DFT results

crystal, symmetry, functional, result
Zr3Re3OsBe2, P4322, DFT (r2SCAN), density 12.11 g cm⁻³; decomposition energy (negative if stable) 90 meV/atom; energy of cohesion 6.52 eV/atom; DOS at EF 0.64 per eV per atom
Cd₄Sr₄SbAs₃F₄, "P4mm, tetragonal", r2SCAN+rVV10, density 5.93 g cm⁻³; energy of cohesion 3.84 eV/atom
Ta₄C₂N, "P-3m1, trigonal", r2SCAN+rVV10, density 15.04 g cm⁻³; decomposition energy (negative if stable) 80 meV/atom; energy of cohesion 8.51 eV/atom; DOS at EF 0.44 per eV per atom
WTiC₂, "P4/mmm, tetragonal", DFT-PBEsol, density 10.63 g cm⁻³; DOS at EF 0.37 per eV per atom